Computed values

Formula, Symmetry, Method, avg. Bader charge (Al) [e], avg. Bader charge (Te) [e], avg. Bader charge (S) [e]
Al2TeS4, #87, r²SCAN, 2.34, 0.70, -1.34